Crystal & Symmetry & Case & Theory & Remark & Result \\
\hline
4H-SiC & - & nearest-neighbor C$_{i}$–O$_{i}$ pair, 4H polytype, charge +1, Cs symmetry, local vibrational mode: the highest of 4, mainly a stretch of C-C & HSE06 at r²SCAN's lattice & - & harmonic wavenumber ν̃ 1452 1/cm \\
otherwise H-terminated Si(001)-2×1 & - & band of the symmetric Ge-H stretch of GeH3 bonded to Ge (one mode per cell) at the reacting site after the step Ge2H6(g) → GeH3* + GeH3* (at neighbouring atoms of two dimers in one row (bare Si and bare Ge)), in-plane cell area of 2.4 nm² & rev-vdW-DF2 & the product may have lower forms & band position (harmonic approximation) 2036 1/cm \\
molybdenite (MoS$_2$) & P6$_3$/mmc & H$_{i}$, 2H polytype, at the measured lattice, charge 0, Cs symmetry, local vibrational mode: the 2nd highest of 3, a bend or wag of H across its bond to S & RPBE & - & harmonic wavenumber ν̃ 576 1/cm \\
amorphous SiO$_2$ with 4.1 OH/nm² & - & band of the Si-O stretch of OH bonded to Hf and Si (one mode per cell) at the reacting site before the step O-H* + O-HfCl3* → (O)2HfCl2* + HCl (earlier: HfCl4 binds at O-H and loses Cl as HCl), in-plane cell area of 1.5 nm² & r²SCAN+rVV10 & such values missed their lab check in r2SCAN+rVV10; one small patch, and a learned potential made the glass & band position (harmonic approximation) 846 1/cm \\
saturated AlN(10-10) with one Al–NH$_2$ bond per topmost Al and one N–H bond per topmost N & - & band of the twist of NH2 bonded to Al and Hf (mixed with the wag of NH2 bonded to Al and Hf; one mode per cell) at the reacting site after the step N-H* + Hf(NMe2)4 → N-Hf(NMe2)3* + HNMe2, in-plane cell area of 0.9 nm² & rev-vdW-DF2 & the product may have lower forms & band position (harmonic approximation) 887 1/cm \\
wurtzite GaN & P6$_3$mc & nearest-neighbor Ge$_{Ga}$–H$_{i}$ pair, charge 0, Cs symmetry, local vibrational mode: the 3rd highest of 3 & PBEsol at r²SCAN's lattice & - & harmonic wavenumber ν̃ 1212 1/cm \\
otherwise H-covered Ge(110) & - & band of the umbrella of CH3 bonded to Si (one mode per cell) at the reacting site after the step SiH3CH3(g) → SiH2CH3* + H* (at two bonded surface atoms (bare Ge and bare Ge)), 1.4 nm² cell & r²SCAN+rVV10 & the product may have lower forms & band position (harmonic approximation) 1263 1/cm; harmonic wavenumber after deuteration (H → D) 991 1/cm \\
InGaZnO$_4$ & P2/m & nearest-neighbor Ga$_{Zn}$–O$_{i}$ pair, Ga and Zn ordered in rows, charge -1, C1 symmetry, local vibrational mode: the only one found about its light atoms & PBEsol at r²SCAN's lattice & its lab check passed, but had no case like this; further local modes may be missing & harmonic wavenumber ν̃ 893 1/cm \\
hydroxylated monoclinic HfO2(-111), with 2.3 terminal OH and 2.3 bridging OH per nm² & - & gain peak (mostly the O-H stretch of OH bonded to Hf and Zn) in the infrared difference spectrum (after less before, reacting groups only, field normal to the surface, 20 cm-1 line width) of the step O-H* + ZnEt2 → O-ZnEt* + C2H6, 1.3 nm² cell & r²SCAN+rVV10 & such values missed their lab check in r2SCAN+rVV10; the product may have lower forms & band position (harmonic approximation) 3768 1/cm \\
zinc-blende AlAs & F-43m & H$_{i}$, charge -1, C2v symmetry, local vibrational mode: the 4th highest of 4, mostly of atoms other than the defect's H, in a phonon gap & r²SCAN & its lab check passed, but had no case like this; the cell may be too small & harmonic wavenumber ν̃ 239 1/cm \\
hydroxylated bixbyite In2O3(111), with 3.4 bridging OH per nm² & - & loss peak (mostly the O-H stretch of OH bonded to three In) in the infrared difference spectrum (after less before, reacting groups only, field normal to the surface, 20 cm-1 line width) of the step O-H* + MoO2Cl2 → O-MoO2Cl* + HCl, 1.8 nm² cell & r²SCAN+rVV10 & such values missed their lab check in r2SCAN+rVV10; the product may have lower forms & band position (harmonic approximation) 3776 1/cm \\
C & Fd-3m & nearest-neighbor C$_{i}$–C$_{i}$ pair, charge +1, C2h symmetry, local vibrational mode: the 2nd highest of 5 found about its light atoms, shared by the defect's C and C & RPBE at r²SCAN's lattice & the defect has a further local mode, which wasn't calculated & harmonic wavenumber ν̃ 1941 1/cm \\
β-Ga$_2$O$_3$ & C2/m & nearest-neighbor Ca$_{Ga}$–H$_{i}$ pair, charge 0, at a 6-fold site of Ga, C1 symmetry, local vibrational mode: the highest of 3, mainly a stretch of O-H & RPBE at r²SCAN's lattice & rough, as the stretch pulls hard on its neighbours & harmonic mode frequency ω (80-site supercell, Brillouin zone sampled at one point) 2699 1/cm \\
(0001) surface of β-Si$_3$N$_4$ bearing 6.0 NH$_2$ and 6.0 NH per square nanometer & - & band of the wag of NH2 bonded to Hf and Si (one mode per cell) at the reacting site after the step N-H* + Hf(NEtMe)4 → N-Hf(NEtMe)3* + HNEtMe, in-plane cell area of 1.5 nm² & rev-vdW-DF2 & such values missed their lab check in r2SCAN+rVV10; the product may have lower forms & band position (harmonic approximation) 821 1/cm \\
α-Al2O3 & R-3c & Cl on O's site next to N on O's site, charge 0, C1 symmetry, local vibrational mode: the only one & HSE06 at r²SCAN's lattice & its lab check passed, but had no case like this & harmonic wavenumber ν̃ 929 1/cm \\
HfZrO4 & Pc & Si on Hf's site next to interstitial H, polar orthorhombic phase, Hf and Zr in alternate (001) planes, charge -1, C1 symmetry, local vibrational mode: the 2nd highest of 6, a bend or wag of H across its bond to Si & RPBE at r²SCAN's lattice & - & harmonic wavenumber ν̃ 944 1/cm \\
clean Si0.75Ge0.25(001)-2×1 & - & band of the antisymmetric stretch of H bonded to two Si (one mode per cell) at the reacting site after the step Si2H6(g) → Si2H5* + H* (at the two atoms of one dimer (bare Si and bare Si)), 2.4 nm² cell & r²SCAN+rVV10 & the product may have lower forms & band position (harmonic approximation) 1777 1/cm; harmonic wavenumber after deuteration (H → D) 1272 1/cm \\
gaseous ScCl3⁺ & - & doublet, cation of: scandium trichloride & ωB97X-D3(BJ) & - & harmonic frequency ω_1 (of 6 modes, lowest first) 71 1/cm; harmonic frequency ω_2 (of 6 modes, lowest first) 77 1/cm; harmonic frequency ω_3 (of 6 modes, lowest first) 213 1/cm; harmonic frequency ω_4 (of 6 modes, lowest first) 302 1/cm; harmonic frequency ω_5 (of 6 modes, lowest first) 417 1/cm; harmonic frequency ω_6 (of 6 modes, lowest first) 537 1/cm \\
Si$_2$N$_2$O & Cmc2$_1$ & H$_{i}$, charge -1, C1 symmetry, local vibrational mode: the 2nd highest of 2, a bend or wag of H across its bond to Si & PBEsol at r²SCAN's lattice & may lie within the host's longitudinal optical band & harmonic wavenumber ν̃ 1206 1/cm \\